Within r2SCAN, CdHgMgTe3(010) (Imm2, orthorhombic) (9.2 Å thick film) is found to have a computed Eg^dir of 1.646 eV.
An Ag-on-Pt substitution (next to 2 Ge, 4 Pt and 4 Si) in ordered PtGe0.25Si0.75 (P21/m, monoclinic) (Ag doping level: 6.25%) was studied in TPSS, where its DOS within ~0.4 eV of EF equals 0.281 states/eV per atom.
The (100) surface of Co2Al5 (C2/m) (12.6 Å film) was studied in PBE, where its surface energy σ equals 1.5 J/m2.
The (010) surface of CoCuAl2 (Pmn21) (9.4 Å film) was studied in PBEsol, where its DOS within ~0.2 eV of EF equals 0.568 states/eV per atom.
Within r2SCAN, CoGeNiSi(010) (Pmc21, orthorhombic) (5.8 Å thick film) is found to have a surface energy σ of 2.3 J/m2.
C40 niobium disilicide(0001) (P6222, hexagonal) (10.9 Å thick film) was studied in PW91, where its WF equals 4.1 eV. As measured, NbSi2 (P6222) has a work function of 4.18 eV (298 K).
Within vdW-DF, the neutral W vacancy in a sheet of Se4TaW (36 atoms per supercell) is found to have a WF of 5.5 eV.
CoCu3Ni2 (Pmmm, orthorhombic) was studied in PBE, where its net spin moment equals 0.5 μB per atom.
theta-aluminum(III) oxide was studied in HSE06, where its computed widest gap in the density of states around EF equals 6.482 eV and its computed HOMO-LUMO gap equals 6.482 eV. When it is measured, the band gap is 7.4 eV (θ).
Within PBEsol+D3(BJ), an atomically thin sheet of ordered AlSe0.5S0.5 (P63mc, hexagonal) (3 monolayers) (remark: doubtful) is found to have a conduction-band effective mass of 0.47 mₑ.
Within PBEsol, neutral interstitial H in Al3N6Sc2Y (C2, monoclinic) (relative to the pure elements, supercell of 36 atoms) is found to have a defect formation energy of 1.3 eV.
Within PBE, the neutral As vacancy in AlAsGa2N2 (P3m1, trigonal) (24 atoms per supercell) is found to have a DOS within ~0.4 eV of EF of 0.205 states/eV per atom.
Within PBE, γ-iron disilicide(111) (15.6 Å thick film) is found to have a DOS within ~0.2 eV of EF of 0.872 states/eV per atom and a largest local magnetic moment (spin contribution) of 0.019 Bohr magnetons.
A Cu-on-Co substitution in As2Co2Cs (I4/mmm, tetragonal) (1 out of 10) was studied in r2SCAN, where its ΔE_sub equals 0.9 eV.
Within PBEsol, the neutral N vacancy (site 1 of 3) in ordered Sc0.6Al0.4N (R-3m, rhombohedral) (40 atoms per supercell) is found to have a computed widest gap in the density of states around EF of 0.274 eV and a computed HOMO-LUMO gap of 0.000 eV.
Within PET-MAD-S 1.6 (machine-learned potential), Br4I2Na2Pd (I4/mmm, tetragonal) is found to have a ΔEf of -0.9 eV atom⁻¹.